## Zr3Ni4Si3Ge in Imm2
r²SCAN results
crystal density: 7.003 g/cm³
mean nearest-neighbour distance: 2.456 angstrom
cell parameter a: 3.864 angstrom
unit-cell parameter b: 12.76 angstrom
unit cell dimension c: 6.399 angstrom
average distance between Ge and its 6 nearest neighbours: 2.616 angstrom